First-principles data

Task: estimate the r2SCAN+D3(BJ)-ATM result for C$_{12}$H$_{10}$Cl$_2$HgN$_2$O$_4$ [P$\bar{1}$].
Answer: electron effective mass 5.61 mₑ

Q: What does r²SCAN give for CsGeF$_3$ [R3c] (remark: doubtful)?
A: The electron effective mass is 1.09 mₑ.

Q: What does GGA-PBEsol give for PbNiCl$_6$ [R$\bar{3}$] (remark: doubtful: the gap is so narrow that the bands may be inverted)?
A: The electron effective mass is 0.62 mₑ.

Task: estimate the TPSS result for MoHgO$_4$ [P2/c].
Answer: electron effective mass 0.90 mₑ

Q: What does GGA-PBEsol give for NbRb$_3$O$_4$ [I$\bar{4}$2m] ((100) plane strained biaxially by +3%)?
A: The electron effective mass is 0.58 mₑ.

Task: estimate the BEEF-vdW result for AuCuBa$_4$Sb$_2$ [P4/mmm].
Answer: electron effective mass 0.19 mₑ

Q: What does GGA-PBEsol give for Cd$_4$KRbCs$_2$P$_4$ [C2/m]?
A: The electron effective mass is 0.04 mₑ.

Task: estimate the GGA-PBEsol result for ZrHf$_3$O$_8$ [I$\bar{4}$2m] ((001) plane strained biaxially by -1%).
Answer: electron effective mass 0.91 mₑ

Q: What does MGGAC give for Sn$_2$MgPbSeS$_3$ [Cm]?
A: The electron effective mass is 0.31 mₑ.

Q: What does r²SCAN give for NiKO$_6$I [P312] ([0001] axis strained uniaxially by +2.4%) (remark: doubtful: two programs disagree under PBEsol)?
A: The electron effective mass is 4.18 mₑ.

Task: estimate the MN12-SX result for Ba$_2$I$_3$Br [P$\bar{3}$m1].
Answer: electron effective mass 0.41 mₑ

Task: estimate the OFR2 result for V$_2$CdO$_6$ [Amm2].
Answer: electron effective mass 1.50 mₑ

Q: What does r²SCAN give for an isolated sheet of Mo$_2$S$_2$SeTe (biaxial strain ε$_∥$ = +2.4%)?
A: The electron effective mass is 0.45 mₑ.

Q: What does r²SCAN give for Ga$_2$PbSe$_2$Te$_2$ [Cccm]?
A: The electron effective mass is 0.26 mₑ.

Q: What does optB88-vdW give for C3F5AuClN [P21/m] (remark: doubtful)?
A: The electron effective mass is 2.31 mₑ.

Task: estimate the HSE result for PbSrH$_2$O$_2$ClBr [P3m1] ([11$\bar{2}$0] axis strained uniaxially by +0.8%).
Answer: electron effective mass 0.51 mₑ

Task: estimate the GGA-PBEsol result for α-PbO2-type SnO2 [Pbcn] (-4.5% biaxial strain in the (100) plane, other dimensions held).
Answer: electron effective mass 0.22 mₑ
Experiment gives unstrained SnO2 (P42/mnm) an electron mass of 0.3 m_e (density-of-states).

Q: What does GGA-PBEsol give for Zn$_3$PbSSe$_3$ [Pmm2] ([010] axis strained uniaxially by +1%)?
A: The electron effective mass is 0.28 mₑ.

Task: estimate the r2SCAN+D3(BJ) result for alpha-tetrathiafulvalene (C6H4S4) [P21/c] (at 1.5 GPa) (remark: doubtful).
Answer: electron effective mass 1.17 mₑ

Q: What does PBEsol+D3 give for Zn$_3$HgCdSe$_5$ [Imm2]?
A: The electron effective mass is 0.06 mₑ.

Task: estimate the LDA result for Mg$_2$SrTe$_3$ [P$\bar{3}$m1].
Answer: electron effective mass 0.26 mₑ

Task: estimate the r²SCAN result for RbCuCaS2 [Cmme] (remark: doubtful).
Answer: electron effective mass 0.85 mₑ

Task: estimate the r²SCAN result for BaZrO3 [P21/m] (on the lattice of BaTiO3).
Answer: electron effective mass 0.59 mₑ

Task: estimate the HSE result for YCaPTe [R3m].
Answer: electron effective mass 0.31 mₑ

Q: What does GLLB-SC give for TiAgCu$_3$Te$_4$ [I222] ((001) plane strained biaxially by -2.4%)?
A: The electron effective mass is 0.77 mₑ.

Q: What does LDA give for Rh$_3$IrTi$_4$As$_4$ [P$\bar{4}$3m]?
A: The electron effective mass is 0.57 mₑ.

Q: What does rev-vdW-DF2 give for β-PbO [Pbcm] ([001] axis strained uniaxially by +0.8%)?
A: The electron effective mass is 0.32 mₑ.

Task: estimate the rVV10 result for C$_8$H$_6$N$_2$O$_2$Se$_4$ [P$\bar{1}$] (at the lattice parameters of C$_8$H$_6$N$_2$O$_2$S$_4$).
Answer: electron effective mass 0.43 mₑ

Task: estimate the LDA (VWN) result for InLiC [P6$_3$/mmc].
Answer: electron effective mass 0.06 mₑ

Task: estimate the LDA result for Ta$_2$Mg$_4$O$_9$ [P321] (remark: doubtful).
Answer: electron effective mass 1.78 mₑ

Task: estimate the GGA-PBEsol result for Al5PSb4 [R3m] (+1% biaxial strain in the (0001) plane) (remark: doubtful: the gap is so narrow that the bands may be inverted).
Answer: electron effective mass 0.12 mₑ

Task: estimate the HSE result for rhombohedral NbKO$_3$ [R3m].
Answer: electron effective mass 0.82 mₑ